DFT results

Task: estimate the HSE06 hybrid DFT result for a (001) film of Mg2Sc2Zr (around 11 Å in thickness, indices relative to the ordered structure's axes, outermost Mg exchanged for Hg).
Answer: DOS within ~0.2 eV of EF 0.748 states/eV per atom

Task: estimate the HSE12s result for the (001) surface plane of TiNb4C4 (I4/m) (4.4 Å slab).
Answer: DOS within ~0.2 eV of EF 0.344 states/eV per atom

Q: What does r2SCAN+rVV10+SOC give for the (100) surface of Ca2Pd3 (P4/mbm) (10.5 Å film)?
A: The DOS within ~0.2 eV of EF is 0.367 states/eV per atom.

Q: What does r2SCAN+rVV10 give for the (010) surface plane of ScCoP (Pnma) (9.3 Å slab)?
A: The DOS within ~0.2 eV of EF is 0.646 states/eV per atom.

Task: estimate the HSE06 hybrid DFT result for the (110) surface plane of Pt2Pd (I4/mmm) (9.8 Å slab).
Answer: DOS within ~0.2 eV of EF 0.957 states/eV per atom

Task: estimate the r2SCAN+rVV10 result for the (100) surface plane of orthorhombic SrNbO3 (11.3 Å slab).
Answer: DOS within ~0.2 eV of EF 0.407 states/eV per atom

Task: estimate the r2SCAN meta-GGA result for the (010) surface plane of In2AlBSb4 (Cm) (6.4 Å slab).
Answer: DOS within ~0.2 eV of EF 0.205 states/eV per atom

Q: What does GGA-PBEsol give for the (010) surface of Y3Ni2Si2 (Immm) (10.1 Å film)?
A: The DOS within ~0.2 eV of EF is 1.008 states/eV per atom.

Task: estimate the HSE06 hybrid DFT result for the (11-20) surface plane of Nb4V2Mo3 (P-3m1) (6.7 Å slab) (remark: doubtful).
Answer: DOS within ~0.2 eV of EF 0.937 states/eV per atom

Q: What does r2SCAN+rVV10 give for the (001) surface plane of NbVMo3 (Cmcm) (8.8 Å slab)?
A: The DOS within ~0.2 eV of EF is 0.709 states/eV per atom.

Task: estimate the GGA-PBEsol result for the (100) surface plane of MnFeCoNi (I-4m2) (5.2 Å slab).
Answer: DOS within ~0.2 eV of EF 1.401 states/eV per atom, spin polarization near EF -46.67 % and largest on-site spin moment 3.648 μB

Task: estimate the HSE06 hybrid DFT result for the (11-20) surface plane of LaYNi4Sn2 (P-6m2) (4.3 Å slab).
Answer: DOS within ~0.2 eV of EF 0.446 states/eV per atom